Formula	Symmetry	System	Functional	Remark	Formation energy (EF = Eg/2) [eV]
GaAl2N3	Cc	Ga vacancy, in the growth that favours it most	r2SCAN with HSE06 band edges	-	7.29
sulvanite-type copper tantalum telluride	-	magnesium incorporated on the copper sublattice (Mg_Cu), in the growth environment that most promotes this defect	r2SCAN+rVV10 with HSE06 band edges	-	1.23
AuAsS	No. 29	chlorine incorporated on the sulfur sublattice (Cl_S), in the growth environment that most promotes this defect	r2SCAN+rVV10 with HSE06 band edges	-	1.39
Bi7Nb3O18	No. 1	fluorine incorporated on the oxygen sublattice (F_O), at (0.31, 0.47, 0.93) on Wyckoff site 1a, growth optimized to form this defect	r2SCAN with HSE06 band edges	further charges may be stable	-0.32
Cd3BeTe4	No. 121	iodine incorporated on the tellurium sublattice (I_Te), in the growth environment that most promotes this defect	r2SCAN+rVV10 with HSE06 band edges	-	0.55
Ag2GeO3 (silver metagermanate)	No. 19	silver self-interstitial (Ag_i), at the chemical potentials of the host's decomposition phases	r2SCAN with HSE06 band edges	-	1.06
InAlN2	Pmc21	interstitial N, in equilibrium with the phases into which the crystal would decompose	r2SCAN with HSE06 band edges	-	2.96
MgSnSb2	I-42d	Al on Sn's site, in the growth that favours it most	r2SCAN+rVV10 with HSE06 band edges	-	0.23